r²SCAN+rVV10 run on bare α-Al2O3(0001), O atom (bonded to C, and to Al of the surface; O-C 1.17 Å, O-surface Al 2.05 Å; one of 2 alike) of intact adsorbed dicobalt hexacarbonyl tert-butylacetylene, coverage 0.73 per nm² (remark: a bond of the surface opens) finished: height z (z = 0 at the top heavy atom of the adsorbate-free surface) = 2.2 angstrom
PBE0-D3(BJ)//ωB97X-D3(BJ) run on pre-reactive complex in the gas-phase insertion reaction of CoCl2 with SiCl2 to give Co(SiCl3)Cl, quartet (remark: not checked against measurements) finished: enthalpy change from the free reactants at 298 K = -127.9 kJ/mol
DD-r²SCAN run on diamond cubic Si (Fd-3m), In on Si's site next to S on Si's site, in its lowest form at each charge finished: charge-state transition level (+1/0) referenced to the VBM = 0.85 eV, rate of change with pressure of ET − EV for the (+1/0) level = -3 meV/GPa, linear pressure coefficient of E_CBM − ε(+1/0) = -14 meV/GPa
r²SCAN on HSE06 geometries run on alpha-quartz SiO2 (P3221), B on Si's site next to S on O's site, charge +2, spin 1/2, about C1 symmetry, nucleus: S with 1 O at 1.58 Å and 1 Si at 2.36 Å, part of the defect and with the most spin (remark: the sign means little, as η is near 1) finished: e²Qq/h of ³³S = -36.3 MHz
r²SCAN on HSE06 geometries run on diamond (carbon), Pt_C, charge +1, spin 1/2, about C3v symmetry, nucleus: C with 4 C at 1.52 to 1.55 Å, 2.26 Å from the atom with the most spin, mean of 3 alike (remark: in a test radical the isotropic part was over 25% off the all-electron value) finished: isotropic HFCC for ¹³C = 37.2 MHz, dipolar ¹³C hyperfine coupling constant T (A∥ = a_iso + 2T) = 3.89 MHz
DD-PBE0 on HSE06 geometries run on ordered Hf0.5Zr0.5O2 (Pc), nearest-neighbor H_i–Ta_Hf pair, polar orthorhombic phase, Hf and Zr in alternate (001) planes, charge -1, spin 1/2, about C1 symmetry, nucleus: Hf with 7 O at 2.09 to 2.33 Å and 1 H at 2.44 Å, 3.43 Å from the atom with the most spin finished: Voronoi spin population of the atom = 0.027 electrons
r2SCAN run on amorphous In-Ga-Zn oxide (In:Ga:Zn = 1:4:1), O atom (bonded to 1 In and 2 Ga; 2.64 Å from the defect) at interstitial H (charge +1; as a hydroxyl; nearest metals Zn at 2.4 Å, Ga at 2.5 Å, Ga at 2.5 Å, In at 2.7 Å and In at 2.8 Å) (remark: such values missed their lab check; a learned potential made the glass) finished: ¹⁷O C_Q = 5.51 MHz, asymmetry ηQ of the quadrupole coupling tensor = 0.17
r²SCAN+rVV10 on rescaled r²SCAN geometries run on TiSi2 (titanium disilicide) (Cmcm), B_i, most stable site, B next to 3 Si and 2 Ti, B taken from B2H6 with release of H2 (remark: not checked against measurements) finished: solution energy without ZPE correction = 2.37 eV, solution energy including r2SCAN zero-point energy = 2.06 eV
harmonic transition-state theory on optB88-vdW//rev-vdW-DF2 run on ring scission of cyclo[CCCHCHCHCH]* giving the open chain CCHCHCHCHC* on Si-terminated Mo5Si3(110) (remark: the same calculation in rev-vdW-DF2 missed its lab check on barriers) finished: log10 kf(200 °C) in s⁻¹ = -2.5, log10 kf(300 °C) in s⁻¹ = 0.4, log10 kf(400 °C) in s⁻¹ = 2.4, log₁₀ of the backward rate constant kb (s⁻¹) at 300 °C = 6.3
HSE06 run on rutile (titanium dioxide), Cr_Ti, charge +1, spin 1/2, about C1 symmetry, nucleus: O with 1 Cr at 1.62 Å and 2 Ti at 2.22 Å, 1.62 Å from the atom with the most spin finished: site-projected net spin of p character (PAW sphere) = -0.120 electrons
RPBE ΔSCF on r²SCAN+rVV10 geometries run on (111) surface of platinum with 25% of its fcc hollows occupied by oxygen in a 2×2 superstructure, surface Pt atom (bonded to H and 9 Pt; 1.1 Å below the adsorbate-free surface's top heavy atom) beside reacted pyridine (split into C5H4N (on O and Pt) and H (on Pt)), coverage 0.94 per nm² (remark: its lab check passed, but had no case like this; other products may be lower) finished: EB(Pt 4f7/2) (EF = 0, calibrated to one experimental line) = 71.59 eV, Pt 4f7/2 BE shift from the substrate signal = 0.53 eV
harmonic transition-state theory on optB88-vdW//rev-vdW-DF2 run on surface reaction CH2CCHCCH_ads → CH2CCH_ads + CHC_ads on NiAl(100), Al termination (remark: the same calculation in rev-vdW-DF2 missed its lab check on barriers) finished: log10 kf(200 °C) in s⁻¹ = -0.8, log10 kf(300 °C) in s⁻¹ = 1.7, log10 kf(400 °C) in s⁻¹ = 3.4, base-10 logarithm of the per-site reverse rate constant in s⁻¹ at 300 °C and unit coverages = -1.0, log10 of the reaction probability per gas-surface collision at 300 °C = 0.0